{"compound": "(010) ZnCs2Si surface", "space_group": "Cmcm", "system": "15.5 Å thick layer", "method": "PBEsol", "surface energy σ [J/m^2]": 0.37}
{"compound": "(11-20) AlWN2 surface", "space_group": "P3m1", "system": "6.0 Å thick layer", "method": "r²SCAN", "CBM depth below vacuum [eV]": 3.67}